Simulation summary

According to PET-MAD-S 1.6 (machine-learned potential), Ge2Sn9C [P3m1] has a shear modulus (VRH average) of 18.53 GPa, a VRH Young's modulus of 49.21 GPa, an elastic modulus C11 of 69.80 GPa, an elastic modulus C12 of 36.27 GPa, an elastic modulus C13 of 30.90 GPa and an elastic modulus C33 of 94.23 GPa.
According to rigid-ion Morse (force field), Ba2O6SnZr [P4/mmm, No. 123] has a shear modulus (VRH average) of 97.80 GPa, a VRH Young's modulus of 245.3 GPa, an elastic modulus C11 of 292.9 GPa, an elastic modulus C12 of 112.6 GPa, an elastic modulus C13 of 89.91 GPa and an elastic modulus C33 of 324.2 GPa.
According to MACE-MPA-0 (machine-learned potential), Ge2HfO8Si [Pm, No. 6] has a shear modulus (VRH average) of 129.2 GPa, a VRH Young's modulus of 323.3 GPa, a Poisson's ratio (Voigt–Reuss–Hill average) of 0.252, a speed of sound (longitudinal, polycrystalline) of 7.635 km/s, a transverse sound velocity v_t of the polycrystalline aggregate of 4.399 km/s and a Θ_D (elastic) of 676.2 K.
At the rigid-ion Morse (force field) level, BaCaO6Ti2 [I-42m, No. 121] (remark: doubtful) shows a shear modulus (VRH average) of 95.36 GPa, a VRH Young's modulus of 240.7 GPa, a Poisson's ratio (Voigt–Reuss–Hill average) of 0.262, a speed of sound (longitudinal, polycrystalline) of 7.656 km/s, a transverse sound velocity v_t of the polycrystalline aggregate of 4.349 km/s and a Θ_D (elastic) of 626.0 K.
At the MACE-MPA-0 (machine-learned potential) level, silver tantalate [Cmcm, No. 63] (remark: doubtful: it relaxed to a cell whose proportions differ from the given one's by over 8%) shows a shear modulus (VRH average) of 8.98 GPa, a VRH Young's modulus of 25.81 GPa, a Poisson's ratio (Voigt–Reuss–Hill average) of 0.438, a speed of sound (longitudinal, polycrystalline) of 3.648 km/s, a transverse sound velocity v_t of the polycrystalline aggregate of 1.214 km/s and a Θ_D (elastic) of 155.9 K.
At the PET-OMat-S (machine-learned potential) level, Ag3As2Ca3P [P-6, No. 174] shows a shear modulus (VRH average) of 37.47 GPa, a VRH Young's modulus of 93.30 GPa, an elastic modulus C11 of 107.4 GPa, an elastic modulus C12 of 34.06 GPa, an elastic modulus C13 of 38.51 GPa and an elastic modulus C33 of 112.0 GPa.
According to PET-OMat-S (machine-learned potential), AuGa2 [Fm-3m, No. 225] has a shear modulus (VRH average) of 18.32 GPa, a VRH Young's modulus of 51.14 GPa, an elastic modulus C11 of 95.48 GPa, an elastic modulus C12 of 75.13 GPa, an elastic modulus C44 of 27.14 GPa and a Poisson's ratio (Voigt–Reuss–Hill average) of 0.396.
According to GFN1-xTB (tight binding), GaIn2N3 [Pm, No. 6] has a shear modulus (VRH average) of 36.59 GPa and a VRH Young's modulus of 95.83 GPa.
At the SevenNet-l3i5 (machine-learned potential) level, LaFeO2S [P4/mmm] shows a shear modulus (VRH average) of 45.40 GPa, a VRH Young's modulus of 119.1 GPa, an elastic modulus C11 of 228.5 GPa, an elastic modulus C12 of 153.5 GPa, an elastic modulus C13 of 40.27 GPa and an elastic modulus C33 of 124.5 GPa.
At the PET-OMAD-S+D3(BJ) (machine-learned potential) level, Al4As3Sb [R3m, No. 160] shows a shear modulus (VRH average) of 32.53 GPa, a VRH Young's modulus of 83.84 GPa, an elastic modulus C11 of 113.5 GPa, an elastic modulus C12 of 44.27 GPa, an elastic modulus C13 of 37.86 GPa and an elastic modulus C33 of 128.9 GPa.
At the Tersoff (force field) level, wurtzite gallium arsenide shows a shear modulus (VRH average) of 39.21 GPa, a VRH Young's modulus of 99.87 GPa and an energy difference ΔE with respect to the zincblende phase of 0.00 meV/atom. Experiment gives GaAs (F-43m) a Young's modulus of 117 GPa. Experiment gives GaAs (phase not stated) a shear modulus of 46.6 GPa (isotropic average).
According to PET-OMat-S (machine-learned potential), rock-salt cadmium oxide has a shear modulus (VRH average) of 42.00 GPa, a VRH Young's modulus of 113.0 GPa, a Poisson's ratio (Voigt–Reuss–Hill average) of 0.346, a speed of sound (longitudinal, polycrystalline) of 4.785 km/s, a transverse sound velocity v_t of the polycrystalline aggregate of 2.322 km/s and a Θ_D (elastic) of 324.8 K. Experimentally, it has a Debye temperature of 255 K (NaCl structure, diffraction, divalent-ion scattering factors, X-ray Debye-Waller factors).
At the PET-OMat-S (machine-learned potential) level, tantalum nitride [P63/mmc, No. 194] shows a shear modulus (VRH average) of 184.0 GPa, a VRH Young's modulus of 465.1 GPa, a total-energy difference E − E_P-62m of 231.1 meV/atom, a Poisson's ratio (Voigt–Reuss–Hill average) of 0.264, a speed of sound (longitudinal, polycrystalline) of 6.218 km/s and a transverse sound velocity v_t of the polycrystalline aggregate of 3.523 km/s. When TaN (hexagonal) is measured, the Young's modulus is 590 GPa.
According to PBE, MnO4Si [Cmmm, No. 65] (remark: not the ground state) has a shear modulus (VRH average) of 144.0 GPa, a VRH Young's modulus of 361.7 GPa, a largest on-site spin moment of 2.659 μ_B, a Poisson's ratio (Voigt–Reuss–Hill average) of 0.256, a speed of sound (longitudinal, polycrystalline) of 9.728 km/s and a transverse sound velocity v_t of the polycrystalline aggregate of 5.572 km/s.
According to LDA, K2TaNbS6 [P4/mmm] has a shear modulus (VRH average) of 44.33 GPa, a VRH Young's modulus of 114.7 GPa, an elastic modulus C11 of 192.2 GPa, an elastic modulus C12 of 42.98 GPa, an elastic modulus C13 of 42.98 GPa and an elastic modulus C33 of 191.8 GPa.
According to PET-OMat-S (machine-learned potential), CGaSc3 [Pm-3m, No. 221] has a shear modulus (VRH average) of 82.73 GPa, a VRH Young's modulus of 193.8 GPa, an elastic modulus C11 of 218.6 GPa, an elastic modulus C12 of 38.21 GPa, an elastic modulus C44 of 78.09 GPa and a Poisson's ratio (Voigt–Reuss–Hill average) of 0.172.
At the MACE-MPA-0 (machine-learned potential) level, HfNbO8Ti2 [Imm2, No. 44] shows a shear modulus (VRH average) of 73.91 GPa, a VRH Young's modulus of 193.2 GPa, a Poisson's ratio (Voigt–Reuss–Hill average) of 0.307, a speed of sound (longitudinal, polycrystalline) of 6.736 km/s, a transverse sound velocity v_t of the polycrystalline aggregate of 3.556 km/s and a Θ_D (elastic) of 521.0 K.
According to PET-OMat-S (machine-learned potential), MgPZn5 [P4/mmm, No. 123] has a shear modulus (VRH average) of 15.86 GPa, a VRH Young's modulus of 43.71 GPa, an elastic modulus C11 of 81.84 GPa, an elastic modulus C12 of 46.23 GPa, an elastic modulus C13 of 46.20 GPa and an elastic modulus C33 of 97.88 GPa.
According to MACE-MPA-0+D3(BJ) (machine-learned potential), BiSb3Si4O14 [R-3m] has a shear modulus (VRH average) of 84.50 GPa, a VRH Young's modulus of 226.1 GPa, an elastic modulus C11 of 349.9 GPa, an elastic modulus C12 of 183.9 GPa, an elastic modulus C13 of 169.0 GPa and an elastic modulus C33 of 348.7 GPa.
According to MACE-MPA-0 (machine-learned potential), Cu3In2O6Sc [C2/m, No. 12] has a shear modulus (VRH average) of 33.92 GPa, a VRH Young's modulus of 92.62 GPa, a Poisson's ratio (Voigt–Reuss–Hill average) of 0.365, a speed of sound (longitudinal, polycrystalline) of 5.359 km/s, a transverse sound velocity v_t of the polycrystalline aggregate of 2.469 km/s and a Θ_D (elastic) of 344.0 K.
According to LDA, cubic cadmium selenide [F-43m, No. 216] has a shear modulus (VRH average) of 15.83 GPa, a VRH Young's modulus of 43.80 GPa, an elastic modulus C11 of 74.56 GPa, an elastic modulus C12 of 56.60 GPa and an elastic modulus C44 of 23.14 GPa. As measured, CdSe (F-43m) has a Young's modulus of 53 GPa (film, on GaSb (211)B substrate, nanoindentation). As measured, CdSe (P63mc) has a shear modulus of 15.3 GPa.
At the PET-MAD-S 1.6 (machine-learned potential) level, C2TaV [P-6, No. 174] shows a shear modulus (VRH average) of 121.0 GPa, a VRH Young's modulus of 310.9 GPa, an elastic modulus C11 of 386.2 GPa, an elastic modulus C12 of 205.4 GPa, an elastic modulus C13 of 107.8 GPa and an elastic modulus C33 of 564.6 GPa.
According to PET-MAD-S 1.6+D3(BJ) (machine-learned potential), N2NbTa [Imm2, No. 44] has a shear modulus (VRH average) of 231.0 GPa, a VRH Young's modulus of 551.1 GPa, a Poisson's ratio (Voigt–Reuss–Hill average) of 0.193, a speed of sound (longitudinal, polycrystalline) of 7.207 km/s, a transverse sound velocity v_t of the polycrystalline aggregate of 4.446 km/s and a Θ_D (elastic) of 662.2 K.
According to MACE-MPA-0 (machine-learned potential), GeIr3Si2Ti3 [P-6, No. 174] has a shear modulus (VRH average) of 89.98 GPa, a VRH Young's modulus of 236.0 GPa, an elastic modulus C11 of 323.7 GPa, an elastic modulus C12 of 132.0 GPa, an elastic modulus C13 of 169.3 GPa and an elastic modulus C33 of 287.2 GPa.
At the PBEsol level, cubic CsPbF3 [Pm-3m] shows a shear modulus (VRH average) of 17.47 GPa, a VRH Young's modulus of 46.38 GPa, an elastic modulus C11 of 93.90 GPa, an elastic modulus C12 of 20.15 GPa and an elastic modulus C44 of 10.04 GPa.
At the MACE-MPA-0 (machine-learned potential) level, Ga2In5Sb7 [R3m, No. 160] shows a shear modulus (VRH average) of 19.02 GPa, a VRH Young's modulus of 49.70 GPa, an elastic modulus C11 of 73.65 GPa, an elastic modulus C12 of 29.41 GPa, an elastic modulus C13 of 24.24 GPa and an elastic modulus C33 of 81.30 GPa.
According to SevenNet-0 (machine-learned potential), Mg2ZnCu3 [R-3m] has a shear modulus (VRH average) of 27.60 GPa, a VRH Young's modulus of 74.86 GPa, an elastic modulus C11 of 126.0 GPa, an elastic modulus C12 of 66.55 GPa, an elastic modulus C13 of 64.35 GPa and an elastic modulus C33 of 137.8 GPa.
At the PBEsol level, Al2MgO6Zr [P4/mmm, No. 123] shows a shear modulus (VRH average) of 121.9 GPa, a VRH Young's modulus of 306.9 GPa, an elastic modulus C11 of 423.0 GPa, an elastic modulus C12 of 105.6 GPa and an elastic modulus C13 of 118.4 GPa.
According to GFN1-xTB (tight binding), Al4AsP3 [Amm2, No. 38] has a shear modulus (VRH average) of 35.64 GPa, a VRH Young's modulus of 91.36 GPa, a Poisson's ratio (Voigt–Reuss–Hill average) of 0.282, an estimated Vickers hardness (empirical correlation) of 5.382 GPa, a speed of sound (longitudinal, polycrystalline) of 6.625 km/s and a transverse sound velocity v_t of the polycrystalline aggregate of 3.652 km/s.
According to PBE, AlIn2N4Y [I4/mmm, No. 139] has a shear modulus (VRH average) of 105.9 GPa, a VRH Young's modulus of 262.1 GPa, an elastic modulus C11 of 249.7 GPa, an elastic modulus C12 of 95.84 GPa, an elastic modulus C13 of 122.6 GPa and an elastic modulus C33 of 339.7 GPa.
At the PET-OMAD-S (machine-learned potential) level, N5Sc4Y [R-3m, No. 166] shows a shear modulus (VRH average) of 155.7 GPa, a VRH Young's modulus of 368.8 GPa, an elastic modulus C11 of 401.5 GPa, an elastic modulus C12 of 93.97 GPa, an elastic modulus C13 of 88.20 GPa and an elastic modulus C33 of 408.1 GPa.
At the r2SCAN level, half-Heusler NiSbSc [F-43m, No. 216] shows a shear modulus (VRH average) of 74.33 GPa, a VRH Young's modulus of 182.9 GPa, an elastic modulus C11 of 218.5 GPa, an elastic modulus C12 of 60.38 GPa and an elastic modulus C44 of 71.32 GPa.